Relaxed structures from a DFT study of Sc on Si's site at the Si core of the 30° Shockley partial in SiC (F-43m)

They can include metastable forms and reference structures, such as a clean host or a free molecule. Learned potentials proposed many of the starting structures, and made any amorphous part.

The defect in the dipole's cell (C288ScSi287, charge +1), relaxed in r2SCAN:
576
Lattice="16.4965 -15.1155 0.7512 15.6266 15.1155 -0.6638 0 0 12.3218" pbc="T T T"
C 9.606 7.229 -0.274
Si 20.336 5.352 -0.159
C 20.321 7.226 -0.169
Si 11.401 7.856 -0.191
Si 22.091 7.859 -0.223
C 11.418 9.758 -0.176
Si 13.27 2.826 -0.089
Si 18.611 2.833 -0.07
C 13.222 4.712 -0.141
C 18.571 4.714 -0.118
Si 15.001 5.338 -0.12
C 14.986 7.224 -0.134
Si 16.765 7.852 -0.128
C 16.771 9.737 -0.108
Si 13.222 10.366 -0.119
Si 18.548 10.363 -0.125
C 18.57 12.247 -0.076
C 13.273 12.25 -0.06
Si 11.667 0.301 0.043
Si 16.933 0.313 0.04
C 16.852 2.197 -0.048
Si 15.076 12.902 -0.033
C 9.975 -0.363 0.116
C 15.175 -0.319 0.056
Si 9.988 -2.251 0.23
Si 20.631 -2.201 0.188
C 22.507 -5.348 0.319
C 24.285 -2.804 0.33
Si 8.252 -4.814 0.367
Si 24.296 -4.712 0.385
C 8.273 -2.995 0.36
C 6.463 -5.394 0.455
Si 4.708 -2.234 0.545
Si 26.1 -2.232 0.558
C 26.115 -0.382 0.603
C 4.741 -0.338 0.655
Si 3.056 0.319 0.737
C 31.726 -0.318 0.811
Si 29.976 0.314 0.88
C 3.242 2.211 0.909
Si 5.062 2.819 0.972
Si 24.714 0.497 1.144
C 5.1 4.713 1.057
Si 26.564 2.92 1.154
C 26.543 4.783 1.161
Si 6.905 5.316 1.19
Si 8.709 7.869 1.241
C 7.371 -0.502 1.258
C 8.787 2.145 1.317
C 24.78 2.303 1.274
C 10.525 4.702 1.329
Si 22.995 5.383 1.297
C 22.986 7.248 1.301
Si 10.565 2.809 1.385
Si 21.258 2.856 1.414
C 15.902 4.711 1.429
C 21.235 4.73 1.374
Si 12.312 5.335 1.381
Si 17.674 5.342 1.421
C 12.303 7.228 1.361
C 17.657 7.224 1.408
Si 14.092 7.852 1.402
Si 19.43 7.853 1.381
C 14.105 9.741 1.424
C 19.43 9.731 1.398
Si 15.892 10.372 1.442
C 14.179 2.196 1.476
C 19.513 2.204 1.476
Si 15.947 2.827 1.479
C 15.933 12.262 1.5
Si 17.723 12.896 1.491
C 12.524 -0.325 1.622
C 17.847 -0.318 1.594
C 23.155 -0.293 1.589
Si 9.002 0.269 1.571
Si 14.277 0.31 1.587
Si 19.595 0.322 1.57
C 14.414 -12.898 1.69
Si 16.196 -12.269 1.667
C 16.237 -10.377 1.729
Si 18.022 -9.754 1.741
Si 16.218 -4.718 1.74
C 16.172 -2.832 1.692
Si 12.608 -2.209 1.708
Si 17.939 -2.204 1.69
Si 12.701 -9.728 1.781
C 12.691 -7.85 1.796
C 18.033 -7.862 1.765
Si 14.467 -7.227 1.766
Si 19.819 -7.242 1.801
C 14.445 -5.344 1.753
C 19.808 -5.346 1.784
Si 10.887 -4.733 1.816
Si 21.593 -4.722 1.832
C 10.854 -2.852 1.781
C 21.56 -2.821 1.772
Si 7.359 -2.303 1.84
Si 23.344 -2.192 1.808
C 23.415 -7.887 1.92
Si 9.136 -7.245 1.898
C 9.123 -5.379 1.909
C 25.215 -5.327 1.964
Si 5.575 -4.763 2.008
C 5.591 -2.893 2.035
Si 27.019 -4.702 2.1
Si 5.802 0.273 2.112
C 27.043 -2.76 2.16
Si 28.927 -2.208 2.244
C 2.201 -0.326 2.272
Si 0.456 0.315 2.317
C 29.209 -0.381 2.385
Sc 27.234 0.261 2.412
C 5.992 2.153 2.503
C 27.403 2.374 2.68
Si 25.667 5.389 2.737
Si 7.818 2.743 2.78
Si 23.875 2.914 2.836
C 7.814 4.663 2.767
C 23.888 4.766 2.82
Si 9.607 5.319 2.841
C 9.607 7.228 2.807
C 13.219 4.708 2.939
Si 20.337 5.354 2.92
C 14.987 7.223 2.946
C 20.323 7.231 2.91
Si 11.4 7.859 2.884
Si 22.093 7.868 2.854
C 11.414 9.763 2.898
C 11.483 2.184 2.968
C 16.854 2.197 3.031
C 22.15 2.231 2.958
Si 13.264 2.82 2.994
Si 18.611 2.834 3.009
C 18.572 4.716 2.961
Si 15 5.336 2.961
Si 16.767 7.853 2.951
C 16.777 9.741 2.971
Si 13.218 10.368 2.968
Si 18.558 10.368 2.955
C 13.262 12.25 3.039
C 18.602 12.258 3.003
C 15.19 -0.32 3.132
C 20.493 -0.312 3.135
Si 11.584 0.302 3.135
Si 16.94 0.312 3.117
Si 22.209 0.362 3.077
Si 15.061 12.902 3.056
C 17.068 -12.903 3.196
Si 18.862 -12.275 3.209
C 13.51 -2.839 3.247
Si 15.269 -2.205 3.219
C 9.791 -0.343 3.217
Si 13.544 -12.237 3.259
C 18.908 -10.384 3.282
C 13.588 -10.348 3.304
Si 20.703 -9.767 3.338
Si 15.359 -9.734 3.28
C 15.361 -7.849 3.302
Si 17.139 -7.23 3.302
C 11.784 -5.356 3.341
C 17.12 -5.343 3.29
Si 13.551 -4.721 3.295
Si 18.898 -4.721 3.308
C 18.853 -2.831 3.255
Si 9.944 -2.219 3.314
Si 20.623 -2.201 3.273
C 10.029 -7.866 3.411
C 20.719 -7.869 3.356
Si 11.803 -7.232 3.35
Si 22.512 -7.249 3.433
C 22.511 -5.34 3.402
C 24.296 -2.775 3.423
C 6.456 -5.376 3.533
Si 8.217 -4.734 3.453
Si 24.303 -4.701 3.471
C 8.18 -2.818 3.451
Si 4.77 -2.243 3.621
Si 26.116 -2.208 3.742
C 4.954 -0.35 3.712
Si 3.155 0.303 3.802
C 31.684 -0.319 3.935
Si 29.936 0.32 3.954
C 3.266 2.198 3.984
Si 5.077 2.808 4.046
C 5.106 4.707 4.13
C 26.171 -0.375 4.165
Si 26.554 2.93 4.222
C 26.536 4.791 4.272
Si 6.907 5.314 4.267
Si 8.707 7.866 4.321
Si 24.701 0.521 4.409
C 8.753 2.126 4.417
C 24.764 2.322 4.37
C 10.518 4.692 4.411
Si 22.99 5.388 4.377
C 12.3 7.225 4.438
C 22.984 7.251 4.374
Si 10.552 2.795 4.473
Si 21.25 2.857 4.504
C 15.903 4.71 4.509
C 21.231 4.731 4.453
Si 12.309 5.33 4.46
Si 17.674 5.341 4.501
C 17.657 7.222 4.488
Si 14.092 7.848 4.482
Si 19.43 7.851 4.462
C 14.107 9.737 4.504
C 19.428 9.728 4.481
Si 15.894 10.369 4.52
Si 14.281 0.309 4.648
C 14.182 2.195 4.553
C 19.505 2.205 4.557
Si 15.949 2.826 4.558
C 15.939 12.258 4.574
Si 17.727 12.896 4.563
Si 16.191 -12.267 4.749
C 12.532 -0.328 4.669
C 17.833 -0.319 4.675
C 23.119 -0.281 4.659
Si 19.577 0.321 4.656
C 14.409 -12.897 4.771
C 16.235 -10.376 4.81
Si 18.02 -9.751 4.822
C 18.032 -7.86 4.846
Si 14.466 -7.227 4.847
C 14.444 -5.344 4.837
Si 16.217 -4.719 4.823
C 10.855 -2.857 4.836
C 16.168 -2.834 4.775
Si 12.608 -2.212 4.775
Si 17.933 -2.205 4.772
Si 8.931 0.261 4.823
Si 12.696 -9.726 4.861
C 12.69 -7.849 4.882
Si 19.819 -7.239 4.883
C 19.809 -5.344 4.865
Si 10.887 -4.736 4.883
Si 21.594 -4.716 4.915
C 21.558 -2.816 4.855
Si 23.34 -2.173 4.898
C 23.415 -7.889 4.999
Si 9.135 -7.246 4.96
C 9.124 -5.382 4.955
C 25.215 -5.335 5.045
Si 5.573 -4.769 5.1
C 5.579 -2.903 5.148
Si 7.338 -2.297 5.101
Si 27.023 -4.733 5.188
C 27.056 -2.839 5.262
Si 28.874 -2.216 5.327
C 2.216 -0.324 5.319
Si 0.468 0.318 5.376
Si 5.725 0.29 5.365
C 28.981 -0.312 5.474
Si 27.238 0.36 5.597
C 5.96 2.177 5.602
C 7.344 -0.491 5.682
C 27.371 2.243 5.736
C 7.809 4.671 5.848
Si 25.654 5.407 5.823
Si 7.799 2.757 5.871
Si 23.864 2.936 5.931
C 23.874 4.79 5.902
Si 9.605 5.319 5.923
C 9.607 7.227 5.887
Si 22.091 7.859 5.934
C 11.5 2.185 6.046
C 22.142 2.23 6.039
C 13.223 4.711 6.018
C 18.571 4.714 6.043
Si 15.002 5.337 6.041
Si 20.335 5.352 6.003
C 14.987 7.222 6.026
C 20.321 7.226 5.991
Si 11.404 7.85 5.967
Si 16.766 7.85 6.032
C 11.423 9.746 5.982
Si 13.221 10.37 6.042
Si 18.549 10.362 6.035
C 16.851 2.196 6.113
Si 13.271 2.825 6.072
Si 18.609 2.833 6.093
C 16.772 9.735 6.052
C 18.572 12.245 6.085
C 13.266 12.264 6.105
Si 15.07 12.898 6.129
C 15.173 -0.32 6.216
C 20.473 -0.308 6.209
Si 11.668 0.3 6.204
Si 16.93 0.311 6.201
Si 22.197 0.351 6.165
C 17.072 -12.902 6.272
Si 13.537 -12.262 6.328
Si 18.868 -12.275 6.284
C 13.499 -2.835 6.329
C 18.848 -2.834 6.334
Si 15.261 -2.205 6.301
C 9.976 -0.363 6.277
C 13.567 -10.374 6.383
C 18.91 -10.384 6.357
Si 20.706 -9.77 6.415
Si 15.35 -9.748 6.359
C 15.354 -7.86 6.382
C 20.722 -7.87 6.435
Si 11.797 -7.225 6.432
Si 17.135 -7.235 6.383
C 11.775 -5.348 6.424
C 17.118 -5.347 6.37
Si 13.545 -4.718 6.376
Si 18.896 -4.723 6.388
Si 9.988 -2.252 6.39
Si 20.616 -2.196 6.354
C 10.018 -7.842 6.498
Si 22.515 -7.247 6.512
C 22.516 -5.335 6.481
Si 8.253 -4.814 6.527
C 8.274 -2.995 6.52
C 24.314 -2.76 6.498
C 6.464 -5.394 6.612
Si 24.311 -4.691 6.55
Si 4.709 -2.235 6.706
Si 26.15 -2.174 6.794
C 4.743 -0.339 6.818
Si 3.058 0.318 6.9
C 31.682 -0.321 6.986
Si 29.929 0.321 7.031
C 26.306 -0.276 7.108
C 3.243 2.21 7.071
Si 5.063 2.819 7.134
C 5.1 4.713 7.219
Si 26.526 2.909 7.303
C 26.542 4.774 7.335
C 7.373 -0.503 7.418
C 24.748 2.355 7.428
Si 6.905 5.315 7.351
Si 8.707 7.867 7.401
C 8.787 2.144 7.478
Si 10.566 2.808 7.546
C 10.526 4.7 7.489
C 21.231 4.733 7.538
Si 12.313 5.332 7.541
Si 22.988 5.397 7.462
C 12.305 7.222 7.52
C 22.982 7.259 7.462
Si 19.431 7.852 7.542
C 14.18 2.196 7.638
C 19.509 2.205 7.642
Si 15.948 2.826 7.641
Si 21.256 2.855 7.585
C 15.903 4.71 7.591
Si 17.674 5.341 7.583
C 17.657 7.223 7.569
Si 14.092 7.85 7.562
C 14.106 9.741 7.583
C 19.431 9.73 7.558
Si 15.893 10.369 7.601
C 23.082 -0.309 7.678
Si 9.003 0.268 7.732
Si 14.278 0.31 7.749
Si 19.581 0.321 7.736
C 15.935 12.259 7.658
Si 17.724 12.894 7.65
C 14.403 -12.901 7.845
Si 16.192 -12.271 7.825
C 12.525 -0.324 7.783
C 17.836 -0.319 7.758
Si 24.726 0.532 7.753
C 16.232 -10.381 7.889
Si 18.02 -9.756 7.902
Si 12.693 -9.732 7.939
C 18.031 -7.864 7.926
Si 14.464 -7.23 7.926
C 14.443 -5.347 7.915
C 19.807 -5.348 7.944
Si 16.216 -4.72 7.901
C 10.854 -2.851 7.943
C 16.168 -2.835 7.853
C 21.551 -2.824 7.931
Si 12.608 -2.209 7.869
Si 17.933 -2.206 7.852
C 12.689 -7.854 7.958
Si 19.818 -7.242 7.962
Si 10.886 -4.731 7.978
Si 21.592 -4.718 7.993
Si 7.36 -2.303 8.001
Si 23.327 -2.167 7.956
C 23.415 -7.888 8.08
Si 9.134 -7.239 8.063
C 9.123 -5.375 8.073
C 25.218 -5.333 8.123
Si 5.576 -4.764 8.168
C 5.592 -2.895 8.195
Si 27.026 -4.733 8.259
C 27.066 -2.836 8.322
Si 5.805 0.272 8.272
Si 28.888 -2.218 8.404
C 2.194 -0.326 8.428
Si 0.447 0.316 8.473
C 29.039 -0.321 8.551
Si 27.315 0.333 8.629
C 5.993 2.152 8.664
C 27.383 2.231 8.805
Si 7.819 2.742 8.941
C 7.814 4.662 8.927
Si 25.662 5.392 8.898
Si 23.888 2.953 9
C 23.876 4.801 8.986
Si 9.607 5.316 9.001
C 9.607 7.224 8.967
Si 11.404 7.848 9.045
Si 22.092 7.871 9.018
C 11.483 2.184 9.13
C 22.163 2.226 9.12
C 13.219 4.708 9.101
C 18.572 4.716 9.125
Si 15 5.336 9.122
Si 20.337 5.355 9.084
C 14.987 7.223 9.106
C 20.322 7.232 9.073
Si 16.768 7.852 9.112
C 11.421 9.742 9.058
C 16.778 9.74 9.132
Si 13.218 10.367 9.124
Si 18.559 10.367 9.115
Si 22.218 0.336 9.228
C 16.854 2.198 9.195
Si 13.264 2.82 9.155
Si 18.612 2.835 9.174
C 13.26 12.261 9.189
C 18.603 12.258 9.161
Si 15.063 12.896 9.213
C 15.19 -0.32 9.297
C 20.486 -0.311 9.299
Si 11.584 0.303 9.297
Si 16.94 0.313 9.283
C 17.064 -12.904 9.354
Si 13.538 -12.261 9.407
Si 18.861 -12.276 9.368
C 18.907 -10.384 9.442
Si 15.35 -9.747 9.439
C 13.51 -2.84 9.409
C 18.849 -2.833 9.415
Si 15.268 -2.206 9.382
Si 20.62 -2.2 9.432
C 9.792 -0.343 9.378
C 13.569 -10.373 9.462
Si 20.703 -9.766 9.499
C 15.354 -7.86 9.462
C 20.72 -7.867 9.516
Si 11.803 -7.232 9.511
Si 17.135 -7.235 9.463
C 11.785 -5.356 9.503
C 17.117 -5.347 9.45
Si 13.551 -4.722 9.456
Si 18.897 -4.723 9.467
Si 9.944 -2.218 9.476
C 10.031 -7.863 9.574
Si 22.515 -7.245 9.592
C 22.518 -5.333 9.56
Si 8.216 -4.731 9.615
Si 24.314 -4.687 9.626
C 8.179 -2.816 9.613
C 24.326 -2.751 9.57
C 6.455 -5.374 9.696
Si 4.771 -2.244 9.781
Si 26.182 -2.196 9.856
C 4.956 -0.351 9.87
Si 3.157 0.303 9.957
C 26.432 -0.32 10.134
C 31.667 -0.324 10.075
Si 29.925 0.318 10.125
Si 24.787 0.52 10.133
C 3.266 2.198 10.142
Si 5.077 2.808 10.205
C 5.105 4.707 10.291
Si 26.549 2.907 10.386
C 26.553 4.772 10.415
Si 6.906 5.313 10.427
C 24.789 2.337 10.514
Si 22.991 5.394 10.541
C 22.983 7.256 10.542
Si 8.705 7.864 10.479
C 8.752 2.126 10.578
Si 10.552 2.795 10.634
C 10.517 4.692 10.573
C 21.234 4.731 10.617
Si 12.309 5.33 10.624
C 12.3 7.225 10.603
C 17.656 7.223 10.65
Si 14.091 7.848 10.642
Si 19.429 7.852 10.624
C 19.428 9.729 10.643
C 14.182 2.196 10.715
C 19.514 2.205 10.721
Si 15.948 2.827 10.72
Si 21.262 2.854 10.657
C 15.903 4.711 10.671
Si 17.674 5.342 10.663
C 14.106 9.737 10.662
Si 15.894 10.368 10.68
C 15.94 12.258 10.732
Si 17.728 12.896 10.721
C 12.532 -0.327 10.831
C 17.842 -0.318 10.843
C 23.205 -0.277 10.793
Si 14.281 0.31 10.811
Si 19.589 0.322 10.817
C 14.402 -12.902 10.926
Si 16.189 -12.268 10.907
C 16.171 -2.833 10.936
Si 12.608 -2.211 10.936
Si 17.937 -2.205 10.934
C 16.23 -10.379 10.97
Si 18.018 -9.752 10.982
Si 12.7 -9.731 11.022
C 12.692 -7.853 11.041
C 18.03 -7.861 11.006
Si 14.466 -7.229 11.009
Si 19.818 -7.24 11.043
C 14.445 -5.345 10.998
C 19.81 -5.344 11.024
Si 10.888 -4.735 11.044
Si 16.217 -4.719 10.983
C 10.855 -2.857 10.997
C 21.566 -2.815 11.007
Si 23.352 -2.163 11.037
Si 8.93 0.261 10.984
Si 9.135 -7.243 11.12
C 9.124 -5.38 11.116
Si 21.597 -4.715 11.071
C 23.414 -7.891 11.158
C 25.213 -5.339 11.202
Si 5.572 -4.768 11.263
Si 27.023 -4.745 11.337
C 5.578 -2.902 11.309
Si 7.337 -2.296 11.263
C 27.059 -2.861 11.398
Si 28.882 -2.222 11.494
C 2.22 -0.324 11.468
Si 0.475 0.318 11.524
Si 5.725 0.29 11.525
C 29.025 -0.324 11.656
Si 27.287 0.332 11.671
C 7.343 -0.49 11.843
C 5.959 2.177 11.762
C 27.391 2.222 11.896
Si 7.799 2.758 12.032
C 7.808 4.671 12.009
Si 25.663 5.402 11.971
Si 23.898 2.92 12.055
C 23.887 4.777 12.062
Si 9.604 5.32 12.084
C 11.5 2.186 12.208
C 22.166 2.233 12.198
Si 22.242 0.358 12.283
C 17.072 -12.901 12.427
Si 18.867 -12.276 12.443
C 20.515 -0.31 12.373
Si 13.547 -12.265 12.496
C 13.571 -10.376 12.545
C 18.909 -10.385 12.517
Si 15.352 -9.747 12.522
C 15.356 -7.859 12.543
Si 17.136 -7.234 12.544
C 17.121 -5.346 12.531
Si 13.546 -4.718 12.536
Si 18.9 -4.721 12.548
C 13.5 -2.834 12.489
C 18.858 -2.831 12.495
Si 15.263 -2.204 12.462
Si 20.704 -9.772 12.575
C 20.718 -7.874 12.595
Si 11.799 -7.226 12.591
C 11.776 -5.348 12.583
C 10.022 -7.846 12.65
Si 22.51 -7.254 12.672
